Calculated properties

Task: estimate the r²SCAN+rVV10 result for the band of the Hf-N stretch of N bonded to two C and Hf (mixed with the rock of CH3 bonded to C; skeletal bend at N bonded to two C and Hf; one mode per cell) at the reacting site after the step Si-H* + Hf(NEt2)4 → Si-Hf(NEt2)3* + HNEt2 on (2×1)-reconstructed Si(100) surface with each dimer atom capped by a single H (A_cell = 1.2 nm²) (remark: not checked against measurements; the product may have lower forms).
Answer: out-of-plane IR intensity per cell 2.7 km/mol

Q: What does r²SCAN+rVV10 give for the band of the bend of OH bonded to Hf and Si (mixed with the bend of OH bonded to Si; one mode per cell) at the reacting site after the step Hf-O-H* + AlMe3 → Hf-O-AlMe2* + CH4 (earlier: HfCl4 binds at O-H and loses Cl as HCl, then H2O replaces the grafted group's Cl with OH, releasing HCl (three times)) on (101)-oriented alpha-cristobalite SiO2 with 4.9 Q3 Si-OH surface sites per nm² (A_cell = 1.6 nm²) (remark: not checked against measurements; the product may have lower forms)?
A: The out-of-plane IR intensity per cell is 180 km/mol.

Q: What does rev-vdW-DF2 give for the band of the antisymmetric C-H stretch of CH2 bonded to C and three Mo (one mode per cell) at the reacting site after the step ZnEt2 → ZnEt* + Et* on pristine Mo(110) (A_cell = 1.1 nm²) (remark: not checked against measurements; the product may have lower forms)?
A: The out-of-plane IR intensity per cell is 0.0 km/mol.

Q: What does rev-vdW-DF2 give for the band of the rock of NH2 bonded to Hf and Si (mixed with the twist of NH2 bonded to Hf and Si; one mode per cell) at the reacting site before the step N-H* + N-HfCl3* → (N)2HfCl2* + HCl (earlier: HfCl4 binds at N-H and loses Cl as HCl) on β-Si3N4(0001) (NH2: 6.0 nm⁻², NH: 6.0 nm⁻²) (A_cell = 1.5 nm²) (remark: not checked against measurements)?
A: The out-of-plane IR intensity per cell is 0.0 km/mol.

Task: estimate the GGA-PBEsol result for the band of the bend of OH bonded to Hf and In (the lower in wavenumber of 2 such; one mode per cell) at the reacting site after the step O-HfCl3* + H2O → O-HfCl2(OH)* + HCl (earlier: HfCl4 binds at O-H and loses Cl as HCl) on a-InGaZnO4 with 6.9 surface OH sites per nm² (A_cell = 1.2 nm²) (remark: not checked against measurements; one small patch, and a learned potential made the glass; other bonds also changed, which the equation doesn't show; the product may have lower forms; less sure, as it couples to atoms that were held).
Answer: out-of-plane IR intensity per cell 2.4 km/mol

Task: estimate the rev-vdW-DF2 result for the band of the antisymmetric C-H stretch of CH3 bonded to C (4 modes per cell) at the reacting site before the step ZnEt* → Zn* + Et* (earlier: ZnEt2 dissociates at its bond to Et) on pristine Ru(0001) (A_cell = 1.0 nm²) (remark: not checked against measurements).
Answer: out-of-plane IR intensity per cell 19 km/mol

Q: What does r²SCAN+rVV10 give for the band of the O-H stretch of hydrogen-bonded OH bonded to two Hf (the lower in wavenumber of 2 such; one mode per cell) at the reacting site after the step O-H* + O-Hf(OH)3* → (O)2Hf(OH)2* + H2O (earlier: HfCl4 binds at O-H and loses Cl as HCl, then H2O replaces the grafted group's Cl with OH, releasing HCl (three times)) on hydroxylated monoclinic HfO2(-111), with 2.3 terminal OH and 2.3 bridging OH per nm² (1.3 nm² cell) (remark: not checked against measurements; the product may have lower forms)?
A: The out-of-plane IR intensity per cell is 28 km/mol.

Q: What does GGA-PBEsol give for the band of the antisymmetric Hf-N stretch of N bonded to two C and Hf (mixed with the N-C stretch of CH2 bonded to C and N; rock of CH3 bonded to N; one mode per cell) at the reacting site after the step O-H* + Hf(NEtMe)4 → O-Hf(NEtMe)3* + HNEtMe on Ge(100)-2×1 saturated with one OH and one H per dimer (OH groups aligned on one side of the row) (A_cell = 1.3 nm²) (remark: not checked against measurements; the product may have lower forms; rough, from few k-points)?
A: The in-plane IR intensity per cell (x + y) is 25 km/mol.

Task: estimate the GGA-PBEsol result for the band of the rock of NH2 bonded to Al (mixed with the Al-N stretch of NH2 bonded to Al; 4 modes per cell) at the reacting site before the step N-H* + Hf(NMe2)4 → N-Hf(NMe2)3* + HNMe2 on AlN(10-10) passivated with one NH2 group on every outermost Al and one H atom on every outermost N (A_cell = 0.9 nm²) (remark: not checked against measurements; less sure, as it couples to atoms that were held).
Answer: out-of-plane IR intensity per cell 72 km/mol